DFT results

We ran one-shot HSE06 on r2SCAN+rVV10 orbitals and geometries on a freestanding HfO$_{2}$ membrane with (111) faces and 3 cation layers, derived from the polar oIII polymorph (Pca2_1) (polar c axis, 4 O replaced with F (2 F per O) on each face of a 45 Å² surface cell) (remark: not checked against measurements; it may have no barrier to the lower form; only metastable; the k-mesh can miss a band edge) and found that its electron affinity E$_{vac}$ − E$_{C}$ (bulk E$_{C}$, surface with positive bound polarization charge) is 3.89 eV and its bulk-referenced electron affinity (negative polarization face) is 4.53 eV.
We ran one-shot HSE06 on r2SCAN+rVV10 orbitals and geometries on a T-phase (P42/nmc) Hf$_{0.5}$Zr$_{0.5}$O$_{2}$ (100) film with 7 layers of metal ions and vacuum on both sides (indexing cell: 3.6 × 3.6 × 5.2 Å, cation order: alternating Hf/Zr planes, adsorbates: none) (remark: not checked against measurements; it may have no barrier to the lower form; only metastable; the k-mesh can miss a band edge) and found that its bulk-referenced electron affinity (average of the two surfaces) is 1.81 eV.
We ran one-shot HSE06 on r2SCAN+rVV10 orbitals and geometries on a free-standing (100) film of 6 cation layers cut from cubic (fluorite, Fm-3m) CeO2 (with 1 × (O replaced by NH) on each face per 29 Å² cell) (remark: not checked against measurements; sensitive to the arrangement of H; one-shot gaps come out too wide in this compound; the k-mesh can miss a band edge) and found that its bulk-referenced electron affinity (average of the two surfaces) is 2.97 eV.
We ran HSE06 on r2SCAN+rVV10 geometries on an unsupported 2-cation-layer slab model of the rutile (P42/mnm) SnO$_{2}$ (101) surface (nothing adsorbed on either face) (remark: not checked against measurements; the k-mesh can miss a band edge) and found that its bulk-referenced electron affinity (average of the two surfaces) is 5.91 eV.
When an isolated (11$\bar{2}$0)-oriented La$_{2}$O$_{3}$ film with 8 cation layers, taken from the hexagonal P-3m1 structure (indexed in a 3.9 × 3.9 × 6.1 Å basis, double-sided H$_{2}$O adsorption, 4 per side per 41 Å² cell) is calculated with one-shot HSE06 on r2SCAN+rVV10 orbitals and geometries (remark: not checked against measurements; some molecules are loosely bound and turn easily; sensitive to the arrangement of H; the k-mesh can miss a band edge), the E$_{EA}$ from the bulk CB edge on the high-vacuum-level side of the film is 0.93 eV and the EA (bulk band edge, lower-vacuum-level surface) is 0.75 eV.
When a freestanding ZrO$_{2}$ membrane with (011) faces and 8 cation layers, derived from the polar oIII polymorph (Pca2_1) (polar axis [001], HCl-covered surfaces (3 HCl/38 Å² each)) is calculated with r2SCAN+rVV10 (remark: not checked against measurements; it may have no barrier to the lower form; sensitive to the arrangement of H; only metastable; the k-mesh can miss a band edge), the bulk-referenced electron affinity (negative polarization face) is 4.09 eV.
When an unsupported 10-cation-layer slab model of the rutile (P42/mnm) TiO$_{2}$ (001) surface ((2×2) cell, 4 HF(ads)/84 Å² on each side) is calculated with r2SCAN+rVV10 (remark: not checked against measurements; sensitive to the arrangement of H; the k-mesh can miss a band edge), the bulk-referenced electron affinity (average of the two surfaces) is 5.30 eV.
We ran one-shot HSE06 on r2SCAN+rVV10 orbitals and geometries on an unsupported 6-cation-layer slab model of the rutile (P42/mnm) TiO$_{2}$ (110) surface (2×1 cell, bare, 1 Ca on Ti sites and 1 O vacancy per 38 Å² cell, dopants in the outermost cation layer) (remark: not checked against measurements; one-shot gaps come out too wide in this compound; the k-mesh can miss a band edge) and found that its electron affinity χ on the dopant side is 3.40 eV, its electron affinity χ on the far side of the film is 4.42 eV and its calculated VBM–CBM gap (counting any surface states) is 3.90 eV.